First-principles data

Q: What does r2SCAN+rVV10 on rescaled r2SCAN geometries give for an interstitial oxygen atom in Ta₅N₆ (P6₃/mcm) (energetically most favorable site, gaseous O₂ as the O reservoir) (remark: not checked against measurements; the real crystal is probably full of vacancies, unlike this ideal one)?
A: The heat of solution without zero-point correction is 0.59 eV and the E_sol incl. r2SCAN ZPE is 0.65 eV.

Task: estimate the RPBE on r2SCAN geometries result for vacancy-assisted platinum migration in Mo₃Si (Pm3̄n) (Mo-substitutional, in a pair with V_Mo, rich limits at Δμi = 0 or zero vacancy formation energy, whichever is reached first, without other compounds) (remark: the same calculation in r2SCAN missed its lab check; an upper bound; diffusion in real samples may be far faster).
Answer: diffusion activation energy at the equilibrium vacancy concentration under Mo-rich conditions 3.62 eV and diffusion activation energy at the equilibrium vacancy concentration under Si-rich conditions 3.21 eV

Q: What does r2SCAN give for heavily Tl-doped 4H-SiC (P6_3mc) with 2.78% substitution on the C sublattice (1.3×10²¹ cm⁻³) (neutral dopants periodically arranged on hexagonal sites (4 Si neighbors, symmetry 3m), undoped lattice constants from r2SCAN, SOC omitted) (remark: not checked against measurements; another form is close in energy, and other methods may prefer it)?
A: The doping-induced energy shift of the lowest VBM sublevel, majority spin is -0.183 eV, the spectral wt. (lowest VB-edge sublevel, maj. spin) is 81 %, the doping-induced energy shift of the second-lowest VBM sublevel, majority spin is 2.003 eV and the spectral weight of the 2nd-lowest sublevel of the split VB edge for majority spin is 10 %.

Task: estimate the PBEsol result for antipolar orthorhombic (Pbca) Hf0.5Zr0.5O2 with La on 6.25% of the cation sites and P on 6.25% of the cation sites (stress-free, one quasi-random Hf14Zr14La2P2O64 cell) (remark: not checked against measurements).
Answer: shortest edge length of the pseudo-cubic unit cell 5.109 Å, intermediate pseudocubic lattice parameter 5.110 Å and longest edge of the pseudocubic cell 5.245 Å